Computed values

* MoIn4 (Im-3m): r²SCAN+rVV10, from the Fermi surface mean plasma frequency 1.21 eV
* tetragonal Pd4Au3Ga (I4/mmm): r²SCAN+rVV10, from the Fermi surface mean plasma frequency 4.13 eV
* tetragonal Sc2Co (I4/mcm): r²SCAN, from the Fermi surface mean plasma frequency 2.35 eV
* alpha-PdSn2: r²SCAN+rVV10, from the Fermi surface mean plasma frequency 4.97 eV